First-principles data

r²SCAN predicts that WRhPt (I4mm) has a tungsten 5d density of states at the Fermi energy per eV per tungsten atom of 0.80, a rhodium 4d density of states at the Fermi energy per eV per rhodium atom of 0.71 and a platinum 5d density of states at the Fermi energy per eV per platinum atom of 0.40.

r²SCAN gives CaAu<sub>2</sub>In<sub>5</sub> (Immm) a calcium 3d density of states at the Fermi energy per eV per calcium atom of 0.19, a gold 5d density of states at the Fermi energy per eV per gold atom of 0.061, an indium 5s density of states at the Fermi energy per eV per indium atom of 0.092 and an indium 5p density of states at the Fermi energy per eV per indium atom of 0.27.

r²SCAN predicts that Ba<sub>2</sub>Si (P-62m) has an imaginary part of the interband dielectric function at 0.5 eV of 6.7, an imaginary part of the interband dielectric function at 0.75 eV of 6.0, an imaginary part of the interband dielectric function at 1 eV of 13, an imaginary part of the interband dielectric function at 1.25 eV of 15, an imaginary part of the interband dielectric function at 1.5 eV of 18 and an imaginary part of the interband dielectric function at 2 eV of 17.

r2SCAN+rVV10 gives C<sub>10</sub>H<sub>14</sub>F<sub>3</sub>NO<sub>3</sub>S (P2<sub>1</sub>) a number of 2p electrons per carbon atom in filled states of 2.6, a mean energy of the filled carbon 2p states measured from the valence band edge of -5.51 eV, a number of 1s electrons per hydrogen atom in filled states of 0.6, a mean energy of the filled hydrogen 1s states measured from the valence band edge of -5.36 eV, a number of 2p electrons per oxygen atom in filled states of 4.6 and a mean energy of the filled oxygen 2p states measured from the valence band edge of -3.94 eV.

r2SCAN+rVV10 predicts that BF3 (P21/c) has a hole band mass in a direction inclined at 9° to [100] of 7.3 m_0 and a m<sub>h</sub>* (9° from c*) of 21 m_0.

r²SCAN gives Fe6CoPt5 (Immm) a net magnetization of 1.88 Bohr magnetons per atom.

r2SCAN+U shifted to the HSE06 gap gives Mn<sub>3</sub>O<sub>5</sub>(OH) (Cm) a long-wavelength limit of the optical refractive index n<sub>∞</sub> of 2.54, a high-frequency dielectric constant ε<sub>∞</sub> of 6.45, an index of refraction n for 589 nm light of 2.83, a birefringence in the long-wavelength limit of 0.209, an optical anisotropy Δn (589 nm) of 0.470 and a direct-transition absorption onset at α = 1 × 10⁴ cm⁻¹ of 2.43 eV.

r²SCAN gives RhCu<sub>5</sub>Au<sub>4</sub> (P4/mmm) a Fermi-level density of states of 0.46 per eV per atom.

r²SCAN gives Ca<sub>2</sub>AgSi<sub>3</sub> (Fmmm) an elastic constant C<sub>44</sub> of 34.0 GPa, an elastic constant C<sub>55</sub> of 68.8 GPa and an elastic constant C<sub>66</sub> of 33.2 GPa.

HSE06 predicts that PdGeRuO6 (P42nm) has a calculated E<sub>g</sub> of 1.83 eV.

r2SCAN+rVV10 predicts that Ba<sub>2</sub>CdAs<sub>2</sub> (Cmc2<sub>1</sub>) has a b-axis electron effective mass of 0.16 m_0, an electron effective mass along [001] of 0.19 m_0 and a m<sub>e</sub>* along a of 0.24 m_0.

r²SCAN predicts that SrMg<sub>2</sub>Zn<sub>6</sub> (Immm) has a V/N of 20.3 Å³ per atom.